Simulation summary

We ran r2SCAN on an In atom (bonded to 5 O; to 6 O without the defect; 3.63 Å from the defect) at interstitial H (charge -1; as H on metal; nearest metals In at 1.8 Å, In at 2.0 Å, In at 3.0 Å, In at 3.4 Å and Ga at 3.5 Å) in amorphous oxide of In and Ga in the atomic ratio 2:1 (remark: not checked against measurements; a learned potential made the glass; usually not the lowest form at this charge; includes a lasting rearrangement of the glass; without the cell's charged background, about 0.2 eV higher per unit of positive charge; with the core hole its sign may differ) and found that its In 1s XPS binding energy shift (initial-state approximation) referenced to the mean of all In sites in the defect-free film is -0.07 eV and its ΔEB(In 1s, initial state) with respect to the same site in the defect-free cell is -0.13 eV.